Formula	System	Functional	Remark	Energy cost of deforming the surface to its adsorbed geometry [eV]	Adsorbate-surface interaction energy relative to the deformed fragments [eV]	non-local dispersion part of the adsorption energy [eV]	Change in zero-point vibrational energy on adsorption [eV]
atomic Cl adsorbed on amorphous SiO2 with 4.1 F per nm²	coverage 0.69 per nm²	r²SCAN+rVV10	one small patch, and a learned potential made the glass; the surface is metastable, as it has a lower form	0.01	-0.39	-0.17	0.01